DFT results

With r2SCAN meta-GGA, we obtain for the (10-1) surface of NaGaH3BP2O10 [C2/c] (ending in half a plane of O over P, HO, O, half a plane of O and O) an E<sub>surf</sub> of 0.70 J/m^2.